First-principles data

tetragonal Nb₄N₃, Co-on-Nb substitution (4-fold site), 12.5% Co | DFT-PBEsol | DOS near E_F (about ±0.4 eV): 0.487 states/eV per atom | electron spin polarization in an energy window around E_F: -7.16 % | total magnetization of the cell: 1.519 μ_B | largest local magnetic moment (spin contribution): 1.270 μ_B
Ba₃Sr₃Ir₃Al₂Ga (Cm) | DFT-PBEsol | DOS near E_F (about ±0.4 eV): 0.836 states/eV per atom | VRH shear modulus G: 7.38 GPa | Young's modulus E in the Hill approximation: 20.09 GPa | max. Γ phonon freq. (computed cell): 329.8 1/cm | mixing enthalpy with respect to R3m BaSrIrGa and R3m BaSrIrAl: -1.153 meV/atom | Poisson's ratio (Voigt–Reuss–Hill average): 0.362
Ti5Al11 (P4mm), neutral Ti-on-Al antisite (site 1 of 7), 32-atom cell | DFT-r2SCAN | DOS near E_F (about ±0.4 eV): 0.496 states/eV per atom
Y₂Pt₅Si₂ (P4/mmm), neutral Pt vacancy (next to 2 Si), 36-atom cell | DFT-r2SCAN | DOS near E_F (about ±0.4 eV): 0.360 states/eV per atom
Sc₂SbTe (P4/mmm), P-on-Te substitution, 1 in 8 | DFT (LDA) | DOS near E_F (about ±0.4 eV): 0.475 states/eV per atom
Ga₄PBi₃ (P4̄3m) | DFT-PBEsol | DOS near E_F (about ±0.4 eV): 0.125 states/eV per atom | VRH shear modulus G: 22.99 GPa | Young's modulus E in the Hill approximation: 59.57 GPa | c11: 71.64 GPa | c12: 37.08 GPa | c44: 27.83 GPa
TaMo6 (R-3) | DFT-r2SCAN | DOS near E_F (about ±0.4 eV): 0.511 states/eV per atom
Fe7Co (P-6m2), Mn substituting for Fe (site 2 of 4), 14.3% Mn | DFT-PBEsol (remark: doubtful: the cells may be in different spin or electronic states, so their differences needn't come from the stated change) | DOS near E_F (about ±0.4 eV): 1.340 states/eV per atom